Q: What does optB88-vdW give for HfSiC2 [P3m1] (P3m1 ordering, 38% unlike pairs)?
A: The average volume per atom is 13 A^3/atom.